Mg/Zr co-doped zinc-blende Al0.75Sc0.25N (4.17% Mg and 4.17% Zr, as fractions of cation sites), σ = 0, single SQS configuration, Al32Sc12Zr2Mg2N48 / DFT-PBEsol (remark: not checked against measurements) / relative energy with respect to the wurtzite phase 109.5 meV per formula unit
layered hexagonal (held flat) Al0.67Sc0.33N with Mg on 4.17% of the cation sites and Si on 4.17% of the cation sites, stress-free, one quasi-random Al28Sc16Si2Mg2N48 cell / DFT-PBEsol (remark: not checked against measurements) / relative energy with respect to the wurtzite phase 39.7 meV per formula unit
Be+Zr co-substituted rocksalt GaN (cation-site fractions: 16.7% Be, 16.7% Zr), σ = 0, single SQS configuration, Ga32Be8Zr8N48 / r2SCAN+rVV10 (remark: this method missed its lab check) / relative energy with respect to the wurtzite phase 553.0 meV per formula unit
layered hexagonal (held flat) AlN with Zn on 12.5% of the cation sites and Ge on 12.5% of the cation sites, stress-free, one quasi-random Al36Zn6Ge6N48 cell / HSE06 on r2SCAN+rVV10 geometries (remark: not checked against measurements) / relative energy with respect to the wurtzite phase 296.2 meV per formula unit
layered hexagonal (held flat) ZnO with La on 12.5% of the cation sites and compensating vacancies on 6.25% of the cation sites, stress-free, one quasi-random Zn39La6O48 cell / DFT (LDA) (remark: not checked against measurements) / relative energy with respect to the wurtzite phase 143.0 meV per formula unit
layered hexagonal (held flat) Al0.75Sc0.25N with As on 4.17% of the anion sites, stress-free, one quasi-random Al36Sc12N46As2 cell / r2SCAN+rVV10 (remark: not checked against measurements) / relative energy with respect to the wurtzite phase 206.2 meV per formula unit
Zn/Mo co-doped zinc-blende GaN (37.5% Zn and 12.5% Mo, as fractions of cation sites), σ = 0, single SQS configuration, Ga24Zn18Mo6N48 / r2SCAN+rVV10 (remark: not checked against measurements; a structure wasn't relaxed in its final electronic state; a structure has almost no gap, so the k-mesh may be too coarse; sensitive to the k-mesh or electronic state) / relative energy with respect to the wurtzite phase -42.7 meV per formula unit
layered hexagonal AlN alloyed with Li and Si (12.5% and 25% of the cation sublattice, respectively), flat layers imposed, σ = 0, single SQS configuration, Al30Si12Li6N48 / DFT-r2SCAN (remark: not checked against measurements) / relative energy with respect to the wurtzite phase 234.7 meV per formula unit
layered hexagonal (held flat) ZnS with Mg on 41.7% of the cation sites, stress-free, one quasi-random Zn28Mg20S48 cell / DFT-PBEsol (remark: not checked against measurements) / relative energy with respect to the wurtzite phase 208.5 meV per formula unit
layered hexagonal GaN alloyed with Ca and Sn (4.17% and 4.17% of the cation sublattice, respectively), flat layers imposed, σ = 0, single SQS configuration, Ga44Ca2Sn2N48 / DFT (LDA) (remark: not checked against measurements) / relative energy with respect to the wurtzite phase 435.0 meV per formula unit
layered hexagonal (held flat) GaN with Be on 8.33% of the cation sites and Hf on 8.33% of the cation sites, stress-free, one quasi-random Ga40Be4Hf4N48 cell / DFT-PBEsol (remark: not checked against measurements) / relative energy with respect to the wurtzite phase 347.3 meV per formula unit
rock salt Al0.67Sc0.33N with C on 2.08% of the anion sites and O on 2.08% of the anion sites, stress-free, one quasi-random Al32Sc16CN46O cell / DFT-r2SCAN (remark: the same calculation in r2SCAN+rVV10 missed its lab check) / relative energy with respect to the wurtzite phase 153.4 meV per formula unit
Li+Hf co-substituted rocksalt GaN (cation-site fractions: 12.5% Li, 25% Hf), σ = 0, single SQS configuration, Ga30Hf12Li6N48 / DFT (LDA) (remark: the same calculation in r2SCAN+rVV10 missed its lab check) / relative energy with respect to the wurtzite phase 246.6 meV per formula unit
Be+Zr co-substituted rocksalt AlN (cation-site fractions: 12.5% Be, 12.5% Zr), σ = 0, single SQS configuration, Al36Be6Zr6N48 / HSE06 on r2SCAN+rVV10 geometries (remark: the same calculation in r2SCAN+rVV10 missed its lab check) / relative energy with respect to the wurtzite phase 237.7 meV per formula unit
B3 (zinc blende) Al0.67Sc0.33N with 8.33% of the anion sites substituted by As, σ = 0, single SQS configuration, Al32Sc16N44As4 / DFT-r2SCAN (remark: not checked against measurements) / relative energy with respect to the wurtzite phase 103.6 meV per formula unit
rs-GaN doped with 18.8 cat.% Mg and compensated by V_N on 6.25% of the N sites, σ = 0, single SQS configuration, Ga39Mg9N45 / DFT-PBEsol (remark: the same calculation in r2SCAN+rVV10 missed its lab check) / relative energy with respect to the wurtzite phase 422.4 meV per formula unit
halite-type GaN with iron replacing 8.33% of the host cations, σ = 0, single SQS configuration, Ga44Fe4N48 / DFT (LDA) (remark: the same calculation in r2SCAN+rVV10 missed its lab check; a structure wasn't relaxed in its final electronic state; an electronic state is unsure) / relative energy with respect to the wurtzite phase 751.5 meV per formula unit
rock salt Al0.75Sc0.25N with As on 2.08% of the anion sites, σ = 0, single SQS configuration, Al36Sc12N47As / DFT-r2SCAN (remark: the same calculation in r2SCAN+rVV10 missed its lab check) / relative energy with respect to the wurtzite phase 269.6 meV per formula unit